Simulation summary

When NaSr₂OsS₆ (Fm-3m) is calculated with SevenNet-l3i5 (machine-learned potential), the volume is 24 Å3/atom.
When ZrWAg2S4 (P3m1) is calculated with PET-OMat-S+D3(BJ) (machine-learned potential), the volume is 18 Å3/atom.